With DFT-r2SCAN, we obtain for a Ga atom (with a share of the trapped electrons; neighbours O at 1.87, 1.90 and 1.92 Å; nearest metal In at 2.64 Å; 1.58 Å from the defect) at an O vacancy (charge 0; the missing O was bonded to 1 In and 2 Ga; nearest metals Ga at 1.6 Å, In at 1.7 Å, Ga at 2.5 Å, Zn at 3.0 Å and Ga at 3.5 Å) in low-density a-InGaZnO4 model with ρ = 5.53 g·cm⁻³ (remark: such values missed their lab check; a learned potential made the glass) a quadrupole coupling C_Q of ⁷¹Ga of -15.0 MHz and a field-gradient asymmetry η of 0.75.